Computed values

RPBE//rev-vdW-DF2 predicts that the surface reaction Al(N(CH<sub>3</sub>)<sub>2</sub>)2Cl(ads) → Al(N(CH<sub>3</sub>)<sub>2</sub>)Cl(ads) + N(CH<sub>3</sub>)<sub>2</sub>(ads) on Ni<sub>2</sub>Al<sub>3</sub>(10-11) with Al termination has a reaction barrier measured from the adsorbed reactant of 0.92 eV and a TS energy vs. gas-phase reactant of -0.98 eV.
PBEsol ΔSCF on r2SCAN+rVV10 geometries predicts that an N atom (bonded to 3 Si, and to Ge of the surface) of intact adsorbed trisilylamine on bare Ge(100), with buckled dimers (p(2×2)) (coverage 0.78 per nm²) (remark: not checked against measurements; at best metastable, as a reacted form is lower) has a ΔBE(N 1s) vs. gas-phase SiH<sub>3</sub>(NSi<sub>2</sub>H<sub>6</sub>) (reference N bonded to 3 Si) of -0.44 eV.
hybrid DFT (HSE06) predicts that the Mg<sub>Si</sub>-Sc<sub>Si</sub> complex in 4H-SiC (4H polytype, charge 0, spin 3/2, on the hexagonal site of Si and the quasi-cubic site of Si, about Cs symmetry, nucleus: C with 3 Si at 1.88 to 1.89 Å and 1 Mg at 2.12 Å, 3.55 Å from the atom with the most spin) (remark: the ground state is unsure) has a smallest-magnitude principal component of the carbon-13 HFC tensor of -0.37 MHz, a middle principal component of the carbon-13 HFC tensor (ordered by magnitude) of -0.99 MHz, a largest-magnitude principal value of the ¹³C hyperfine tensor of 44.5 MHz and a part of the ¹³C hyperfine constant a<sub>iso</sub> due to core-electron spin polarization of -18.2 MHz.
DFT (r2SCAN) predicts that a Zn atom (neighbours O at 1.94, 2.00, 2.15 and 2.17 Å; H at 1.68 Å; nearest metal In at 2.88 Å; 1.45 Å from the defect) at an O vacancy holding one H (charge +1; as H on metal; the missing O was bonded to 2 In and 2 Zn; nearest metals Zn at 1.5 Å, In at 2.2 Å, In at 2.3 Å, Zn at 2.3 Å and Zn at 3.4 Å) in amorphous In-Ga-Zn-O (In:Ga:Zn = 3:1:1) (remark: not checked against measurements; a learned potential made the glass; without the cell's charged background, about 0.2 eV higher per unit of positive charge; with the core hole its sign may differ) has a Zn 1s binding energy shift in the initial-state approximation, relative to the Zn mean in the pristine film of 0.42 eV and a ΔE<sub>B</sub>(Zn 1s, initial state) with respect to the same site in the defect-free cell of 0.19 eV.
RPBE on r2SCAN geometries gives Cd on C's site in ZrC (Fm-3m) (rich limits set by the pure elements or spontaneous vacancies, ignoring other compounds) (remark: not checked against measurements) a solution energy of Cd under Zr-rich conditions, relative to bulk Cd of 4.16 eV and a solution energy of Cd under C-rich conditions, relative to bulk Cd of 5.03 eV.
RPBE ΔSCF on r2SCAN+rVV10 geometries gives an N atom (in C6H14N; bonded to 2 C, and to Ti of the surface) of the adsorbed product of the step SiH3* → SiH2* + H* (earlier: SiH3(NiPr2) dissociates at its bond to NiPr2) on clean TiN(100) (surface coverage 0.86 nm⁻²) (remark: its lab check passed, but had no case like this; the product may have lower forms) a N 1s binding energy (referenced to the Fermi level, calibrated to one measured line) of 397.59 eV and a N 1s CLS relative to the substrate component of 0.37 eV.
ωB97M-V//ωB97X-D3(BJ) predicts that the gas-phase reaction MoH2Cp2 + SiF(OH)(OSiH3)2 → MoH(OSiF(OSiH3)2)Cp2 + H2 (second reactant: a molecular model of a silanol beside a fluoride; surface modeled: silica) (remark: not checked against measurements) has a ΔH<sub>r</sub>(T = 298 K) of -19.1 kJ mol⁻¹, a Gibbs free energy change for the reaction at 100 °C and 1 bar of 15.3 kJ mol⁻¹, a Gibbs free energy change for the reaction at 200 °C and 1 bar of 24.4 kJ mol⁻¹, a Gibbs free energy change for the reaction at 300 °C and 1 bar of 33.3 kJ mol⁻¹ and a Gibbs free energy change for the reaction at 400 °C and 1 bar of 42.0 kJ mol⁻¹.
ωB97X-D3(BJ) predicts that the gas-phase protolysis Ru(MeCp)2 + CH3OH → Ru(CH3O)(MeCp) + MeCpH (MeCpH: 1-methylcyclopentadiene) has a new Ru–O bond length in the first product of 1.86 angstrom, a Mayer bond order (MBO) of the newly formed Ru–O bond in the first product of 0.79, a q_Ru (Hirshfeld, product 1) of 0.34 e, a H-C distance (new bond, second product) of 1.11 angstrom and a MBO of the newly formed H–C bond in product 2 of 0.92.
PBEsol ΔSCF on r2SCAN+rVV10 geometries gives an O atom (in Cl2MoO2; bonded to Mo) of reacted MoO2Cl2 (turned into Cl3MoO2 (with Cl from the slab, on Si)) on (100)-oriented Si<sub>0.5</sub>Ge<sub>0.5</sub> in the 2×1 dimer reconstruction with one chemisorbed Cl at every dimer atom (surface coverage 0.82 nm⁻²) (remark: its lab check passed, but had no case like this; one random arrangement of the alloy; other products may be lower; less sure, as electrons probably drifted into a level that the hole pulls down) an E<sub>B</sub>(O 1s) (adsorbate-free surface E<sub>vac</sub> = 0, calibrated to one experimental line) of 536.81 eV.
ωB97M-V/SMD//B3LYP-D4 predicts that the aqueous cleavage of the Cd-Se bond of Cd(OH)(H2O)2-SeH (a cluster model of CdSe) by HF (3 further explicit waters, etchant at 1 mol/L, a path on which the metal first binds the new group) (remark: this method missed its lab check; the change with temperature is unreliable; the metal has fewer neighbors than in many solids, so may react far more easily than its film; the metal may hold too few waters; ωB97M-V's barriers on metals are below measured ones) has a Δ‡G at 80 °C (greatest increase from the reactants or any preceding local minimum) of 60.7 kJ mol⁻¹ and a log10 of the Eyring rate constant per bond (s⁻¹) at 80 °C and 1 M etchant of 3.9.
DFT (PBEsol) predicts that the band of the Hf-N stretch of NH bonded to Hf and Si (one mode per cell) at the reacting site after the step N-H* + HfCl4 → N-HfCl3* + HCl on NH<sub>2</sub>/H-terminated Si(100)-(2×1) (one of each per dimer, all NH<sub>2</sub> on the same side of the dimer row) (1.2 nm² surface cell) (remark: not checked against measurements; the product may have lower forms) has an infrared band strength per cell for out-of-plane polarisation of 0.1 km/mol.
RPBE on r2SCAN+rVV10 geometries predicts that a short-circuited RuAl(110)/Hf<sub>0.5</sub>Zr<sub>0.5</sub>O<sub>2</sub>(001)/RuAl(110) capacitor with a ferroelectric Pca2_1 film (8 cation planes thick, ordered alloy, CsCl-type RuAl strained to fit the film, abrupt single-domain model, polarization counted from cubic fluorite, with 1/2 O removed for each outermost cation at its top interface, polarized toward the top interface) (remark: not checked against measurements; includes any change in the interface's reconstruction) has an energy of the oxygen-poor interface relative to the stoichiometric one (uncorrected, chemical potential set by O<sub>2</sub> at 0 K) of 3.31 eV per O removed.
PBEsol on r2SCAN geometries predicts that Zn migration by the vacancy mechanism in Ti3SiC2 (P63/mmc) (on Si's site, paired with a vacancy of Si) (remark: not checked against measurements; activation energies built on it missed their lab check) has an E<sub>m</sub> in the (001) plane of 0.86 eV and an E<sub>saddle</sub>,max (solute hops) − E<sub>min</sub> (solute–vacancy pair) of 0.80 eV.
hybrid DFT (HSE06) gives Bi<sub>Si</sub> in sinoite (Si<sub>2</sub>N<sub>2</sub>O) (charge -2, spin 1/2, about C1 symmetry, nucleus: O with 1 Si at 1.60 Å and 1 Bi at 2.08 Å, 2.08 Å from the atom with the most spin) (remark: this charge is never the stable one) an oxygen-17 hyperfine interaction tensor eigenvalue closest to zero of 4.91 MHz, a principal component of A(¹⁷O) with the second-largest magnitude of 7.37 MHz, a largest-magnitude principal value of the ¹⁷O hyperfine tensor of -11.4 MHz and a core-polarisation term of the isotropic ¹⁷O HFCC of 2.93 MHz.
r2SCAN+rVV10 predicts that the band of the bend of OH bonded to two Zr (the 4th highest in wavenumber of 4 such; one mode per cell) at the reacting site after the step O-H* + MoO2Cl2 → O-MoO2Cl* + HCl on (001) facet of monoclinic ZrO<sub>2</sub> hydroxylated to 7.5 bridging OH sites per nm² (1.1 nm² surface cell) (remark: not checked against measurements; the product may have lower forms; less sure, as it couples to atoms that were held) has an infrared band strength per cell for out-of-plane polarisation of 11 km/mol.
HSE06 on r2SCAN+rVV10 geometries predicts that polar orthorhombic ZrO<sub>2</sub> (space group 29) with cation-site Lu at 6.25% and compensating O vacancies on 1.56% of the O sublattice (ε<sub>xx</sub> = ε<sub>yy</sub> = 0% referred to the polar phase's (001) plane, this phase's own lowest-energy orientation, one SQS realization, Zr<sub>30</sub>Lu<sub>2</sub>O<sub>63</sub>) (remark: not checked against measurements) has a HOMO offset relative to the polar Pca2_1 film, with levels aligned at the anions of 0.00 eV and a ΔE<sub>CBM</sub> vs polar Pca21 film (anion alignment) of 0.00 eV.
ωB97X-D3(BJ) predicts that the product complex of the gas-phase protolysis W((CH3)3CN)2(N(CH3)2)2 + HI → W((CH3)3CN)2(N(CH3)2)I + HN(CH3)2 (in the singlet electronic state) has a r(H–N) for the bond made in the reaction of 1.02 angstrom and a Mayer bond order (MBO) of the H–N bond created during the reaction of 0.93.
harmonic transition-state theory on rev-vdW-DF2 predicts that the reaction Ta(CH3O)4N* → Ta(CH3O)3N* + CH3O* on N-terminated ε-TaN(10-11) (remark: this method missed its lab check on barriers) has a log10 k<sub>fwd</sub> (s⁻¹) at 200 °C of 10.7, a log10 k<sub>fwd</sub> (s⁻¹) at 300 °C of 11.2, a log10 k<sub>fwd</sub> (s⁻¹) at 400 °C of 11.6 and a log10 of the reverse rate constant in s⁻¹ at 300 °C, per site at unit coverages of -0.5.
DFT (r2SCAN) gives an Al atom (bonded to 5 O at 1.93 to 2.13 Å and 1 C at 1.94 Å; bonded to the added C; 4.0 Å into the amorphous Al2O3 from the electrode's outer plane) at C on O's site (2.1 Å into the amorphous Al2O3 from the electrode's outer plane) in a stack of amorphous Al2O3 between TaN(001) electrodes with 4.8 more O per nm² (remark: one small model of the interface; the stack has a lower, rebuilt form) an aluminum net charge from Bader partitioning of the ground-state density of 2.56 e and an electron gain on the core-hole atom in bands within about 1 eV of the Fermi level of 0.00.
r2SCAN ΔSCF gives an O atom (of a hydroxyl; neighbours Zn at 2.16 Å (which has 4 O), Zn at 2.19 Å (4 O), Zn at 2.19 Å (4 O); H at 0.974 Å; 0.97 Å from the defect) at interstitial H (charge -1; as a hydroxyl; nearest metals Zn at 2.3 Å, Zn at 2.5 Å, Zn at 2.8 Å, Zn at 3.0 Å and Zn at 3.4 Å) in non-crystalline Ga-Zn oxide of metal composition Ga:Zn = 1:5 (remark: a learned potential made the glass; metals trap two of the electrons, and in HSE06 such forms are almost never as stable as charge +1; includes a lasting rearrangement of the glass; without the cell's charged background, about 0.2 eV higher per unit of positive charge) an O 1s chemical shift in binding energy, referenced to the average of all O sites in the defect-free film of 0.99 eV.
r2SCAN with semicore states gives a Ga atom (bonded to 4 O at 1.83 to 1.86 Å) in amorphous In-Ga-Zn-O (In:Ga:Zn = 1:4:1) (defect-free quenched configuration #6) (remark: such values missed their lab check; a learned potential made the glass) a gallium-71 quadrupolar coupling C_Q of 6.5 MHz.
rev-vdW-DF2 gives ZrSSe (S-Zr-Se from the top) on SnS<sub>2</sub> in the AbC CbA stacking (site order bottom to top, uppercase = anion, coherently strained layers) (remark: not checked against measurements; sensitive to the choice of valence shells) an E − E(AbC AcB) of 69.45 meV per unit cell and an interlayer distance between facing atomic planes of 3.617 angstrom.
r2SCAN-D4/SMD//B3LYP-D4 predicts that the wet-etch step cleaving the Ge-H bond of GeH<sub>2</sub>(SiH<sub>3</sub>)-H (SiGe cluster model) with OH⁻ and N(CH<sub>3</sub>)<sub>4</sub>⁺ in water (explicit solvation by 3 extra waters, 1 molar etchant in preassociated form, direct channel, not via an adduct) (remark: this method missed its lab check; in ωB97M-V/SMD it lies below a neighboring minimum, so is no barrier from that side) has a Gibbs energy ΔG of transition state 2 (transfer of hydrogen) relative to the infinitely separated reactants at 25 °C of 93.1 kJ mol⁻¹.
r2SCAN ΔSCF predicts that a Ga atom (with a share of the trapped electrons; neighbours O at 1.89, 1.89 and 1.91 Å; nearest metal In at 2.58 Å; 3.81 Å from the defect) at an O vacancy holding one H (charge -1; as H on metal; the missing O was bonded to 3 Ga; nearest metals Ga at 1.7 Å, Ga at 1.8 Å, Ga at 2.2 Å, In at 3.2 Å and Ga at 3.4 Å) in amorphous In-Ga oxide (In:Ga = 1:5) (remark: not checked against measurements; a learned potential made the glass; metals trap two of the electrons, and in HSE06 such forms are almost never as stable as charge +1; without the cell's charged background, about 0.2 eV higher per unit of positive charge) has a Ga 2p chemical shift in binding energy, referenced to the average of all Ga sites in the defect-free film of -0.92 eV.